When tetragonal BaIrNiSi<sub>2</sub> [I-4m2] is calculated with HSE, the calculated band gap is 0.00 eV.